Computed values

| Compound | Symmetry | Case | Theory | Substitutional energy [eV] |
|---|---|---|---|---|
| wurtsalt ZnZrN2 | P3m1 | Si at the N position (6-fold site), 1 in 18 | PET-OMat-S+D3(BJ) (machine-learned potential) | 4.1 |